1. Ca<sub>2</sub>Rh<sub>3</sub>As (R-3m, rhombohedral), neutral As vacancy defect (Vac<sub>As</sub>), supercell of 24 atoms: DFT (r2SCAN) D(E) averaged from about 0.4 eV below to about 0.4 eV above E<sub>F</sub> 0.545 states/eV per atom
2. Y<sub>4</sub>InS<sub>2</sub> (P2<sub>1</sub>/m, monoclinic), neutral Y self-interstitial (Y<sub>i</sub>), supercell of 28 atoms: vdW-DF-cx D(E) averaged from about 0.4 eV below to about 0.4 eV above E<sub>F</sub> 0.659 states/eV per atom
3. HfTa<sub>3</sub>Nb<sub>2</sub>N<sub>6</sub> (P3m1, trigonal), neutral Hf vacancy defect (Vac<sub>Hf</sub>), supercell of 48 atoms: BEEF-vdW D(E) averaged from about 0.4 eV below to about 0.4 eV above E<sub>F</sub> 0.249 states/eV per atom
4. Sr<sub>2</sub>Au<sub>3</sub>Ga (Pmm2, orthorhombic): r²SCAN+SOC D(E) averaged from about 0.4 eV below to about 0.4 eV above E<sub>F</sub> 0.495 states/eV per atom
5. V3Mn2Al2 (R-3m), neutral V vacancy (4-fold site), 28-atom cell: MGGAC (remark: doubtful) D(E) averaged from about 0.4 eV below to about 0.4 eV above E<sub>F</sub> 0.529 states/eV per atom, largest local spin magnetic moment μ<sub>spin</sub> 3.460 μ_B
6. Co<sub>3</sub>PdNi<sub>6</sub> (P2<sub>1</sub>/m, monoclinic): AM05 D(E) averaged from about 0.4 eV below to about 0.4 eV above E<sub>F</sub> 1.241 states/eV per atom, electron spin polarization in an energy window around E<sub>F</sub> -63.81 %, largest local spin magnetic moment μ<sub>spin</sub> 1.714 μ_B
7. Pt2Ni3CuAl6 (Cm), Ag substituting for Pt (next to 8 Al, 1 Cu, 4 Ni and 1 Pt), 1 in 6: HSEsol D(E) averaged from about 0.4 eV below to about 0.4 eV above E<sub>F</sub> 0.207 states/eV per atom
8. InGaNAs (Pmm2), neutral As vacancy, 32-atom cell: DFT (LDA) D(E) averaged from about 0.4 eV below to about 0.4 eV above E<sub>F</sub> 0.109 states/eV per atom